DFT results

We ran PET-MAD-S 1.6+D3(BJ) (machine-learned potential) on GaSc2InN4 (space group P1) (remark: doubtful: it relaxed to a cell whose proportions differ from the given one's by over 8%) and found that its ΔH_mix relative to GaIn3N4 (Cm) and GaSc3N4 (Cm) is 54.46 meV/atom.